Simulation summary

Bi2Pd9V (P4/mmm) was studied in DFT-r2SCAN, where its magnetic moment equals 0.00 μB/atom.

Within r2SCAN+rVV10, PdC10N2H8Br2Cl2 (P-1) is found to have a gap slope with pressure of 29.5 meV/GPa, a calculated gap slope with log volume of -0.34 eV, a calculated least direct gap slope with log volume of -0.28 eV and a hydrostatic bulk modulus of 11.5 GPa.